Simulation summary

transition-state theory with Eckart tunneling on ωB97M-V//ωB97X-D3(BJ) gives gas-phase ligand exchange between RuF5 and GeH4 to form RuHF4 and GeH3F (remark: not checked against measurements; overstated, as the saddle lies below the reactants) a log10 of the per-collision reaction probability at 100 °C in the high-pressure limit of 0.0, a log10 of the per-collision reaction probability at 200 °C in the high-pressure limit of -0.1, a log10 of the per-collision reaction probability at 300 °C in the high-pressure limit of -0.3 and a log10 of the per-collision reaction probability at 400 °C in the high-pressure limit of -0.6.